Simulation summary

According to SCAN+rVV10, Ti2TaCrN3 (space group C2/m) (remark: doubtful: it includes the strain energy of another functional's geometry) has an enthalpy of mixing ΔH_mix from the I4/mmm end members Ti2Cr2N3 and Ti2Ta2N3 of -38.59 meV/atom.